Computed values

According to HSE06, an O vacancy next to 2 substitutional N on 2 neighboring O sites, near the interface of amorphous La2O3 on amorphous SiO2 (a-La2O3 side of interface 1, d = 1.8 Å) (remark: one site in one model; a metastable level; the glass itself may hold the carrier; a lower electronic state wasn't relaxed; the defect moves or rebonds away from this site; includes a wider rearrangement of the stack; this method missed its lab check) has an E(-1/-2) − EV, with EV of amorphous La2O3 of 4.45 eV.